DFT results

PBEsol run on F2H2OV2 [C2/c], +1.2% shear strain between [010] and [001] finished: effective mass of electrons = 2.08 m_0
rev-vdW-DF2 run on NaHSe [C2/m] finished: effective mass of electrons = 0.33 m_0